Formula, Space group, Case, Functional, Result
(210) Cd4MnTe5 surface, I-4, -, r2SCAN+rVV10, valence band maximum below the vacuum level 5.55 eV
(0001) Br6Na2Re surface, P-31m, -, r2SCAN+rVV10, valence band maximum below the vacuum level 6.81 eV
Na2O5Te2, C2/c, start: r²SCAN, G0W0@r2SCAN, minimum direct G0W0 band gap (r2SCAN starting point) 5.00 eV; r2SCAN-based G0W0 direct–fundamental gap difference 0.02 eV
cubic antiperovskite Ca3NSb, -, -, r²SCAN, net magnetic moment μ 0.00 μ_B/atom
Rb2S4SnZn, I-4, -, r²SCAN, net magnetic moment μ 0.00 μ_B/atom
Pd5SiZr, P4/mmm, -, r²SCAN, crystallographic density D_x 9.86 g/cm^3; energy relative to the most stable decomposition products -16 meV per atom; E_coh per atom 5.20 eV per atom; DOS(E_F) 0.25 per eV per atom
GePb4Te5, R-3m, -, HSE, computed electronic band gap 0.99 eV
Ba4InO, Cmcm, -, rev-vdW-DF2, heat of formation -1.06 eV per atom
alpha-OPb, -, -, r2SCAN+rVV10, equilibrium crystal shape (ECS) elongation 1; flatness of the minimum-surface-energy crystal shape 2.76; percentage of total facet area from the dominant form in the equilibrium morphology 57 %; weighted surface energy γ̄ (Wulff shape) 0.36 J m-2; formation energy ΔE_f for a 5 nm crystallite -1.200 eV per atom; degree of sphericity of the equilibrium crystal habit 0.75
ZnBeTe2, P-4m2, -, r2SCAN+rVV10, equilibrium crystal shape (ECS) elongation 1; flatness of the minimum-surface-energy crystal shape 1.01; percentage of total facet area from the dominant form in the equilibrium morphology 69 %; weighted surface energy γ̄ (Wulff shape) 0.49 J m-2; formation energy ΔE_f for a 5 nm crystallite -0.377 eV per atom; degree of sphericity of the equilibrium crystal habit 0.90
(11-20) Chevrel-phase DyMo6Se8 surface, -, -, the study of adsorption in HSE06 (starting from r2SCAN's structures), hydrogen adsorption energy calculated with the HSE06 hybrid functional 0.01 eV
(10-11) Ni3Ti2Zn surface, P6_3/mmc, -, r²SCAN, E_surf 2.10 J m-2
Mg3Cd2Te5, R3m, -, DD-r2SCANH with spin-orbit coupling, difference between the lowest direct and fundamental band gaps (E_dir − E_g) in DD-r2SCANH 0.00 eV
Al2BeN4Si, I-42m, -, r2SCAN+rVV10, crystallographic density D_x 3.26 g/cm^3; energy relative to the most stable decomposition products 50 meV per atom; E_coh per atom 5.94 eV per atom
(010) O3PbZr surface, Amm2, -, r²SCAN, E_surf 1.17 J m-2
(210) Pd4SiZn surface, Pnma, -, RPBE, work function 4.56 eV